DFT results

formula & space group & system & method & remark & result \\
\hline
lanthanum vanadite (LaVO$_{3}$) & R$\bar{3}$c & Zr$_\text{La}$ defect, 1 in 6 & DFT-r2SCAN & not the ground state & density of states within about 0.4 eV of the Fermi level 0.275 states/eV per atom; spin polarisation near the Fermi level 99.98 %; net spin moment of the cell 13 μB; largest spin moment on one atom 1.876 μB \\
Sn$_{4}$Cu$_{2}$ZrHf & P4mm & - & r2SCAN+SOC & - & density of states within about 0.4 eV of the Fermi level 0.396 states/eV per atom \\
NiHfP & Pnma & - & optB88-vdW & - & density of states within about 0.4 eV of the Fermi level 0.492 states/eV per atom \\
Pd3PtSn8 & Pm-3m & - & DFT-r2SCAN & doubtful & density of states within about 0.4 eV of the Fermi level 0.392 states/eV per atom \\
Ni$_{5}$V$_{3}$ & Pbam & Nb$_\text{V}$ defect (next to 8 Ni and 4 V), 1 in 12 & BEEF-vdW & - & density of states within about 0.4 eV of the Fermi level 1.065 states/eV per atom \\
Al$_{5}$PtCo$_{2}$Ir$_{2}$ & C2/m & V$_\text{Al}$ (q = 0) defect (next to 6 Al, 3 Co, 3 Ir and 2 Pt), 30-atom cell & DFT-r2SCAN & - & density of states within about 0.4 eV of the Fermi level 0.354 states/eV per atom \\
In$_{3}$Au$_{3}$Ba & Pmmn & - & TM & - & density of states within about 0.4 eV of the Fermi level 0.398 states/eV per atom \\
Cu$_{3}$AgLa$_{2}$ & Fmmm & Pd$_\text{Ag}$ defect, 1 in 6 & DFT-r2SCAN & - & density of states within about 0.4 eV of the Fermi level 0.636 states/eV per atom \\